Computed values

According to AM05, VNbN2 (space group P63/mmc) (on the lattice of VMoN2) has a density of states within about 0.2 eV of the Fermi level of 0.284 states/eV per atom. At the optB88-vdW level, indium monoselenide (space group P6$_{3}$/mmc, No. 194) (wurtzite starting geometry) shows a density of states within about 0.2 eV of the Fermi level of 0.505 states/eV per atom and a mean Fermi velocity of 6.020 10⁵ m/s.